formula  symmetry  system  theory  remark  calculated widest band gap in the vicinity of the Fermi level [eV]
SrCuF4  I4/mcm  Cr substituting for Cu, 1 in 4  DD-RSH-CAM  doubtful  7.894